First-principles data

Within DFT-PBEsol, GeSn2N4 (P21/m) (remark: doubtful) is found to have a formation energy of 0.13 eV per atom.

Mg2CdO3 (P-3m1, no. 164) was studied in DFT-PBEsol, where its CBM effective mass equals 0.27 m₀.

β-Li2SO4 (P21/c) was studied in PBE+D3, where its calculated energy gap equals 6.30 eV.

Within rSCAN, HfGeO4 (C2/m, no. 12) (remark: doubtful: it includes the strain energy of another functional's geometry) is found to have a formation energy of -2.79 eV per atom.

Ta3Re7 (P3m1) was studied in DFT-PBEsol, where its volume equals 15.6 Å^3/atom.

half-Heusler TiNiGe was studied in DFT (LDA), where its calculated direct gap E_g,dir equals 1.415 eV.

Within DFT-PBEsol, hcp Sc (P63/mmc) (+2.25% biaxial strain in the (10-10) plane, other dimensions held) is found to have a D(E) averaged from about 0.2 eV below to about 0.2 eV above E_F of 2.041 states/eV per atom, a mean carrier speed at the Fermi energy of 2.277 10⁵ m/s, a strain energy of 10.19 meV atom⁻¹ and an average in-plane normal stress (+ tensile, − compressive) of 2.792 GPa.

Within DFT-PBE, ordered Mg0.5Zn0.5WO4 (P2, no. 3) (-1% (001) biaxial strain) is found to have a volume of 11.2 Å^3/atom.

Within SCAN, GaAl3N4 (Cc) (remark: doubtful: it includes the strain energy of another functional's geometry) is found to have an energy per atom referenced to the Pm atomic arrangement of -0.130 meV atom⁻¹.

Ta2O5 (I4/mmm, no. 139) was studied in DFT-r2SCAN, where its total energy with respect to the C2/c structure equals 176.6 meV atom⁻¹.

ordered W0.5Mo0.5VO5 (P-4, no. 81) was studied in LDA+U (remark: doubtful), where its hole effective mass (harmonic mean over directions) equals 2.750 m₀.

Within DFT-r2SCAN, ordered Zr0.5Hf0.5O2 (P21/c, no. 14) (under uniaxial strain of -2.25% in the [001] direction) is found to have a minimum optical phonon frequency ω_min at the Γ point (imaginary modes negative) of 89.35 cm^-1.

L12 Mg3In was studied in DFT-PBE, where its calculated energy gap equals 0.00 eV. Experiment gives it a band gap of 0 eV (AuCu3 type, a metal, no gap).

KAuTe5 (Ibam, no. 72) was studied in DFT-PBE, where its hole effective mass (harmonic mean over directions) equals 0.380 m₀.

Within r2SCAN+D3(BJ), ordered Hf0.25Zr0.25Ti0.5Se2 (P2/m, no. 10) is found to have an a-axis lattice constant of 6.343 Å, a b-axis length of 3.665 Å, a c-axis length of 12.18 Å, a D_calc of 5.850 g/cm³, a mean nearest-neighbour (NN) spacing of 2.611 Å and a β (conventional cell) of 90.01 °.

ordered InGa0.5Al0.5O3 (Cm, no. 8) (ε = +2.4% along [100], all other strain components zero) was studied in DFT-PBE, where its strain energy equals 3.416 meV atom⁻¹ and its longitudinal stress in uniaxial tension (+) or compression (−) equals 4.056 GPa.